Simulation summary

## SiC (P63mc), P on C's site at the C core of the basal 90° Shockley partial, 4H polytype, Burgers vector 1/3⟨1-100⟩, line along ⟨11-20⟩, glide plane (0001), core structure: glide set, with the double-period reconstruction, one defect per 12.3 Å of line
HSE06 on r2SCAN geometries results
remark: the same calculation in r2SCAN missed its lab check in Si
dislocation binding energy of the defect with charge +1, positive if attractive: 1.79 eV